MS-PBEl gives tantalum selenide (Ta₂Se) (P4/nmm) an average DOS within approximately ±0.4 eV of the Fermi level of 0.572 states/eV per atom.
PBEsol+DMFT gives the Mn-Co-Ga compound MnCo₂Ga₈ (Cmmm) a largest long-lived d-shell local moment in the paramagnetic state of 0.828 μB, a largest instantaneous d-shell moment m_inst of 2.092 μB and a quasiparticle mass enhancement of 1.457.
PBEsol+SOC predicts that the Mn-Cu-Ga compound MnCu₂Ga (Fm3̄m) has an average DOS within approximately ±0.2 eV of the Fermi level of 0.333 states/eV per atom, a maximum site-projected spin moment of 3.384 μB and a highest atom-resolved orbital moment m_L in absolute value of 0.004 μB.
hybrid DFT (HSE06) gives Bi substituting for Sn (site 2 of 3) in CaNb6Sn6 (P6/mmm) (1 in 18) a substitution energy of 0.3 eV.
DFT (r2SCAN) predicts that the (100) surface plane of Sr-Au-Al compound SrAu₂Al₂ (I4/mmm) (film thickness 8.6 Å) has a mean nearest-neighbour distance of 2.700 Å, a film thickness measured between the outermost atomic centers of 6.325 Å and a minimum atomic pair distance r_min of 2.542 Å.
MACE-MPA-0 (machine-learned potential) gives yttrium palladium antimonide (Y₂Pd₆Sb₃) (P6̄2m) a G_H of 17.60 GPa, a Young's modulus (Voigt–Reuss–Hill average) of 49.05 GPa, a second-order elastic constant C11 of 94.07 GPa, a second-order elastic constant C12 of 74.09 GPa, a second-order elastic constant C13 of 58.64 GPa and a second-order elastic constant C33 of 118.2 GPa.
DFT (PBEsol) gives the (100) surface plane of Fe-Ni-Ga compound FeNi₅Ga₂ (I4/mmm) (film thickness 9.2 Å) an average DOS within approximately ±0.2 eV of the Fermi level of 0.795 states/eV per atom and a maximum site-projected spin moment of 3.069 μB.
hybrid DFT (HSE06) gives L12 Rh₃Sc(111) (film thickness 4.5 Å) (remark: doubtful: it includes the strain energy of another functional's geometry) a surface energy per unit area of 2.1 J/m².
DFT (r2SCAN) predicts that Ga substituting for Cd in CdSiP2 (I-42d) (25% Ga) has a unit cell dimension a of 5.687 Å, a c-axis lattice parameter of 10.27 Å, an average of the 4 shortest interatomic distances from the doping site of 2.428 Å and a change in average atomic volume of -2.269 %.
v2-sregTM gives a Se_S center in magnesium scandium sulfide (MgSc₃S) (Pm3̄m) (Se doping level: 12.5%) an average DOS within approximately ±0.4 eV of the Fermi level of 0.871 states/eV per atom.
PET-OMat-S (machine-learned potential) gives yttrium scandium aluminum nitride (Y₂ScAlN₄) (I4̄) an E_f of -1.5 eV per atom.
hybrid DFT (HSE06) predicts that ZnTaVO6 (Cm) has a calculated electronic band gap of 3.7 eV.
DFT (r2SCAN) predicts that Ba7Sb4O (C2/m) has an E_f of -1.5 eV per atom.
SevenNet-0 (machine-learned potential) predicts that a neutral V_Ti center in titanium iridium germanide (TiIrGe) (Pnma) (24-atom simulation cell, with respect to the elemental phases) has an E_f of 1.9 eV.
DFT (r2SCAN) predicts that the (001) surface plane of Y-Ru-Ag compound Y₆Ru₅Ag (Immm) (film thickness 21.5 Å) has a mean nearest-neighbour distance of 2.897 Å, a film thickness measured between the outermost atomic centers of 19.48 Å and a minimum atomic pair distance r_min of 2.796 Å.
MACE-MPA-0 (machine-learned potential) predicts that a Nb_In center in D019 InTi₃ (P6₃/mmc) (sublattice concentration 1/6) has a substitution energy of 0.9 eV.
DFT (PBEsol) gives a neutral Si vacancy in Ti2Mn3Si (P63/mmc) (36-atom cell) an average DOS within approximately ±0.4 eV of the Fermi level of 1.065 states/eV per atom.
DFT (PBEsol) gives the (110) surface plane of barium copper phosphide (BaCu₄P₂) (C2/m) (film thickness 3.8 Å) an average DOS within approximately ±0.2 eV of the Fermi level of 0.269 states/eV per atom.
AM05 predicts that the (100) surface plane of Pt-Pd-Ni compound PtPd₃Ni₄ (I4/mmm) (film thickness 9.4 Å) (remark: doubtful: it includes the strain energy of another functional's geometry) has a surface energy per unit area of 2.3 J/m².
HSE03+SOC predicts that the (010) surface of CsRbIn2O2 (Cm) (7.1 Å film) (remark: doubtful: the cells may differ in a second way, such as a distortion that only some of them made, so their differences needn't come from the stated change) has an ionization potential (IP) of 3.5 eV.
hybrid DFT (HSE06) gives the (110) surface plane of Au-Ag compound Au₅Ag₂ (C2/c) (film thickness 9.3 Å) a calculated electronic band gap of 0.0 eV.
SOGGA gives a W_Ti center in titanium sulfide (TiS) (P6̄m2) (sublattice concentration 1/18) (remark: doubtful: it includes the strain energy of another functional's geometry) a substitution energy of 2.7 eV.
DFT (PBEsol) predicts that copper tin antimonide (CuSnSb) (P3m1) has an E_f of 0.1 eV per atom.
DFT (PBEsol) predicts that the (112̄0) surface plane of Sr-Pt-Al compound SrPtAl₂ (R3̄m) (film thickness 4.3 Å) has a mean nearest-neighbour distance of 2.626 Å, a film thickness measured between the outermost atomic centers of 3.137 Å and a minimum atomic pair distance r_min of 2.444 Å.